Q: What does r2SCAN give for the point defect C_{Si} in thortveitite (Sc2Si2O7) (1 in 6)?
A: The substitution energy is 6.62 eV.